Computed values

Task: estimate the PBE0-D3(BJ)/SMD//B3LYP-D4 result for the reaction of H₃O⁺(aq) with the In₂O₃ model cluster InCl₂(H₂O)-OIn(OH)₂(H₂O) that hydrolyzes the In–O bond (3 additional explicit water molecules, 1 M etchant, hydrolysis) (remark: this method missed its lab check; the change with temperature is unreliable; the metal has fewer neighbors than in many solids, so may react far more easily than its film; the metal may hold too few waters; ωB97M-V's barriers on metals are below measured ones; forms with a further bridge, which can be much lower, were left out).
Answer: log10 of the Eyring rate per bond in s⁻¹ (80 °C, 1 mol/L of etchant) 8.0 and log10 of the Eyring rate per bond in s⁻¹ (160 °C, 1 mol/L of etchant) 8.7

Q: What does DD-RSH-CAM give for a tantalum dopant on a zinc site in inverse spinel O₄SnZn₂ (space group P4₁22) (Wyckoff 4a site, 6-fold coordinated by O, mean neighbour distance 2.13 Å) (remark: a lower state may be missing)?
A: The emission width at 300 K (hole capture at charge +2) is 0.70 eV.

Task: estimate the DD-r2SCAN result for Sr on Ga's site in β-Ga2O3 (space group C2/m) (on the Ga site with 6 O neighbours at a mean 2.00 Å, net spin 2 μB at charge +1 and 1 μB at charge 0, in a metastable form at charge 0) (remark: the same atoms are lower as another defect; such values missed their lab check).
Answer: relaxation energy (charge +1, from the geometry of charge 0) 1.19 eV, Huang Rhys factor (charge +1, from the geometry of charge 0) 34, effective phonon energy (charge +1, along the +1/0 configuration coordinate) 30 meV, relaxation energy (charge 0, from the geometry of charge +1) 1.41 eV, Huang Rhys factor (charge 0, from the geometry of charge +1) 35 and effective phonon energy (charge 0, along the +1/0 configuration coordinate) 36 meV

Q: What does ωB97M-V//ωB97X-D3(BJ) give for the gas-phase reaction Hf(MeCp)2(CH3)2 + Si(OH)2(OSiH3)2 → Hf(OSi(OH)(OSiH3)2)(MeCp)2(CH3) + CH4 (second reactant: a molecular model of a geminal silanol; surface modeled: silica)?
A: The Eckart tunneling factor at the highest transition state (100 °C) is 1, the Eckart tunneling factor at the highest transition state (200 °C) is 1, the Eckart tunneling factor at the highest transition state (300 °C) is 1 and the Eckart tunneling factor at the highest transition state (400 °C) is 1.

Q: What does PBEsol + harmonic transition-state theory on rescaled r2SCAN geometries and vibrations give for Bᵢ migration in NTi₂ (space group P4₂/mnm) (along the [001] axis of maximum diffusivity) (remark: not checked against measurements; one saddle of the network is mostly a move of host atoms, with an assumed prefactor)?
A: The log10 of the diffusivity in m²/s (100 °C) is -14.0, the log10 of the diffusivity in m²/s (400 °C) is -10.7, the log10 of the diffusivity in m²/s (800 °C) is -9.3, the activation energy of diffusion (Arrhenius slope at 400 °C) is 0.53 eV and the log10 of the diffusion prefactor D0 in m²/s (400 °C) is -6.8.

Q: What does TASK give for missing O atom near the interface of amorphous ZrO₂ with amorphous SiO₂ (interface 2, depth 4.0 Å into a-ZrO₂, 3 zirconium neighbors) (remark: one site in one model; the same calculation in HSE06 missed its lab check)?
A: The effective correlation energy U (charge 0) is 1.23 eV.

Task: estimate the r2SCAN on HSE06 geometries result for Cl on O's site next to La on Al's site in α-Al2O3 (space group R-3c) (charge 0, spin 1/2, about C1 symmetry, nucleus: Al with 6 O at 1.80 to 2.03 Å, 4.9 Å from the atom with the most spin) (remark: this charge is never the stable one; the isotropic part lacks core polarization).
Answer: isotropic ²⁷Al hyperfine coupling a 43.8 MHz and axial ²⁷Al hyperfine coupling b (A∥ = a + 2b) 1.16 MHz

Task: estimate the HSE06 result for the hydrogen interstitial complexed with a zirconium dopant on a lanthanum site in hexagonal La₂O₃ (space group P3̄m1) (defect charge +1, electron spin 1/2, point symmetry ~C1) (remark: this charge is never the stable one).
Answer: net spin on all the H atoms 0.34 electrons, net spin on all the La atoms 0.10 electrons, net spin on all the O atoms 0.27 electrons and net spin on all the Zr atoms 0.29 electrons

Q: What does r2SCAN give for a Zn atom (bonded to 4 O; 2.36 Å from the defect) at an O vacancy holding two H (charge +2; as one H on metal and a hydroxyl; the missing O was bonded to 2 In and 2 Zn; nearest metals Zn at 1.9 Å, Zn at 1.9 Å, In at 2.6 Å, In at 2.9 Å and Zn at 3.3 Å) in indium zinc oxide (amorphous, 1 In per 5 Zn) (remark: such values missed their lab check; a learned potential made the glass; the sign means little, as η is near 1)?
A: The quadrupole coupling C_Q of ⁶⁷Zn is 12.9 MHz and the field-gradient asymmetry η is 0.94.

Q: What does r2SCAN+rVV10 give for a cobalt adatom on iridium (110) (remark: this method missed its lab check on barriers; the program warned about an electronic state; the slab's magnetism may be an artefact)?
A: The hopping diffusion barrier in the second easiest direction is 1.392 eV.

Task: estimate the r2SCAN result for a (100)-oriented surface of PdSi (space group Pnma) (MnP-type structure, axes b < a < c, 16.7 Å slab, a corrugated cut whose sides interlock by 0.03 Å, with Pd outermost on both sides, reconstructed in a cell of 6.13 × 6.91 Å, for the outermost Si atom).
Answer: Bader charge 0.22 e and shortest Si-Si distance 2.386 Å

Task: estimate the r2SCAN ΔSCF on r2SCAN+rVV10 geometries result for an Al atom (bonded to 3 Cl, and to 3 Cu of the surface) of intact adsorbed Al2Cl6 on adsorbate-free Cu (111) facet (adsorbed at a surface density of 1.14 × 10¹⁴ per cm²) (remark: not checked against measurements; partly dissociated, with a bond stretched by over 18%; at best metastable, as a reacted form is lower).
Answer: core-level Al 2p3/2 binding-energy shift (relative to Al bonded to 4 Cl in gaseous Al2Cl6, after adding the adsorbate-free surface's work function) -3.67 eV, initial-state part of the Al 2p3/2 shift (relative to Al bonded to 4 Cl in gaseous Al2Cl6, after adding the adsorbate-free surface's work function) -0.87 eV and final-state (screening) part of the Al 2p3/2 shift (relative to Al bonded to 4 Cl in gaseous Al2Cl6, after adding the adsorbate-free surface's work function) -2.80 eV

Q: What does r2SCAN give for an O atom (bonded to 1 In and 2 Ga; 3.29 Å from the defect) at an O vacancy with one H 2.5 Å away (charge -1; as H on metal; the missing O was bonded to 2 In, 1 Ga and 1 Zn; the metals nearest to the vacant site are In at 1.6 Å, Ga at 1.7 Å, Zn at 2.3 Å, In at 2.6 Å and In at 3.5 Å) in amorphous oxide with a metal composition of In:Ga:Zn = 2:3:1 (remark: such values missed their lab check; a learned potential made the glass; metals trap two of the electrons, and in HSE06 such forms are almost never as stable as charge +1)?
A: The quadrupole coupling C_Q of ¹⁷O is 4.79 MHz and the field-gradient asymmetry η is 0.65.

Q: What does G₀W₀@r2SCAN + r2SCAN+rVV10 relaxation energies give for a rhenium dopant on an aluminum site in zinc-blende AlSb (remark: spin-orbit coupling matters here, and is left out; less sure for a partly filled d or f shell; not converged with the cell's size; not checked against measurements)?
A: The transition level above valence band (+1/0) is 0.44 eV and the transition level above valence band (0/-1) is 1.58 eV.

Q: What does HSE06 ΔSCF on r2SCAN+rVV10 geometries give for an O atom (bonded to C and Si, and to Ga of the surface; one of 2 alike) of intact adsorbed Si(OEt)4 on clean GaAs(110) surface (adsorbed at a surface density of 0.74 × 10¹⁴ per cm²) (remark: its lab check passed, but had no case like this)?
A: The core-level O 1s binding energy (from the vacuum level of the adsorbate-free surface, calibrated to one measured line) is 538.04 eV.

Task: estimate the transition-state theory on r2SCAN+rVV10 result for a single W adatom on W(110) with Mo in a quarter of its top layer (remark: not checked against measurements; the added element's arrangement is assumed).
Answer: rate per path of hopping in the easiest direction (25 °C) 0.00014 s⁻¹, rate per path of hopping in the easiest direction (100 °C) 0.23 s⁻¹, rate per path of hopping in the easiest direction (250 °C) 1100 s⁻¹ and rate per path of hopping in the easiest direction (400 °C) 130000 s⁻¹

Task: estimate the PBEsol on HSE06 geometries result for a zirconium dopant on an aluminum site complexed with an oxygen dopant on a nitrogen site in wurtzite AlN (charge 0, spin 1, about Cs symmetry, nucleus: Al with 3 N at 1.88 to 1.93 Å and 1 O at 1.97 Å, 2.76 Å from the atom with the most spin) (remark: the ground state is unsure).
Answer: quadrupole coupling eQVzz/h of ²⁷Al 12.1 MHz and net spin on the atom (in its Voronoi cell) 0.186 electrons

Task: estimate the r2SCAN result for heavily Hf-doped α-Ga₂O₃ (R-3c), [Hf] = 6.5×10²⁰ cm⁻³ (1.56% of Ga sites) (neutral dopants in a periodic supercell, undoped r2SCAN lattice parameters, without SOC) (remark: the same calculation in HSE06 missed its lab check).
Answer: optical effective mass along c (undoped host with as many electrons in rigid bands) 0.385 m_e and optical effective mass perpendicular to c (undoped host with as many electrons in rigid bands) 0.368 m_e

Q: What does PBEsol on rescaled r2SCAN geometries give for a freestanding 0.44-nm-diameter nanowire oriented along the [100] direction of HfN (space group Fm3̄m) (6 atoms/cell, cell formula Hf₃N₃, 300 K, I ∥ wire axis) (remark: not checked against measurements; run without spin, though it may be magnetic)?
A: The ballistic conductance is 1.37 G₀, the ballistic conductance per cross-sectional area is 0.702 ×10¹⁵ S/m², the ratio to the bulk's ballistic conductance per area is 0.651 and the ratio to the bulk's conductivity (at the same constant relaxation time) is 0.326.

Task: estimate the rev-vdW-DF2//r2SCAN+rVV10 result for the etch step *W + *OH + HF(g) → *W-F + H2O(g) (HF turning OH into H2O; once the site has reacted with 1 HF) on adsorbate-free m-WO₃(001) (lateral cell area of 1.08 nm²) (remark: not checked against measurements; a better way to the gas may need less; the barrier may be largely the molecule's release from another site).
Answer: overall barrier (largest rise from any state to a later one, desorption included) 2.05 eV

Task: estimate the PBEsol on rescaled r2SCAN geometries result for the sulfur interstitial in Ni₃Si (space group Pm3̄m) (most favorable position, S surrounded by 6 Ni and 2 Si atoms, supplied by H₂S decomposition with H₂ evolution) (remark: not checked against measurements; the small cell strains the interstitial, raising its energy).
Answer: solution energy (without zero-point energy) 4.09 eV and solution energy (with zero-point energy from r2SCAN) 4.02 eV

Q: What does r2SCAN+rVV10 give for the reaction B-N + H2S → B-SH + H-N of one molecule with one B-N bond in a-BN (sp²) (one scissile bond of 1.41 Å selected for a low-lying transition state, with 3 N around the target B and 3 B around the leaving N, whose other bonds are at 112° and 123° to it) (remark: the glass is a bond-switching model; other bonds change too; the highest of 2 saddles; rough, as the saddle's unstable mode wasn't resolved; the attacked bond doesn't fully break)?
A: The zero-point correction to the transition-state energy (relative to the free gas and the empty glass) is 0.18 eV.

Task: estimate the r2SCAN+rVV10 result for the etch step (*C)SiH3 + *Si-H → *C-*Si + SiH4(g), where the two that stay were already bonded before the step (SiH4 leaving, with a neighbour's H; once the site has reacted with 2 H2) on 4H-SiC(0001) with a monolayer of H (one on each outermost Si atom) (periodic slab with a lateral area of 0.98 nm²) (remark: on the hexagonally stacked one of this polytype's two terraces; charges from the smooth valence density).
Answer: Bader charge of the reacting C atom at the transition state -2.65 e and Bader charge of the reacting H atom at the transition state -0.74 e

Task: estimate the r2SCAN+rVV10 result for a loss peak (mostly the antisymmetric N-H stretch of hydrogen-bonded NH2 bonded to Hf and Si) in the infrared difference spectrum (after less before, reacting groups only, field normal to the surface, 20 cm-1 line width) of the step N-H* + N-HfCl3* → (N)2HfCl2* + HCl (earlier: HfCl4 binds at N-H and loses Cl as HCl) on NH₂/NH-terminated β-Si₃N₄(0001) (6.0 NH₂ nm⁻², 6.0 NH nm⁻²) (lateral cell size 1.5 nm²) (remark: not checked against measurements; the product may have lower forms).
Answer: infrared intensity lost (per cell, as that of one line of the same height) 23 km/mol